scandium aluminate [Cm] (uniaxial [001] strain of -3.6%) was studied in DFT-PBEsol, where its maximum distance from O to its first-shell neighbors equals 2.141 Å and its average Poisson strain equals 0.660 %.

O6Si2Sn [C2] ((001) biaxial strain, ε = -1.6%) was studied in DFT-PBE, where its maximum distance from O to its first-shell neighbors equals 1.652 Å and its lattice strain perpendicular to the (001) planes equals 0.717 %.